Simulation summary

PBE gives ScPb2NbO6 (Amm2) (-3% biaxial strain in the (100) plane) a strain energy E_s of 13.83 meV/atom and a mean biaxial stress (tension positive) of -5.383 GPa.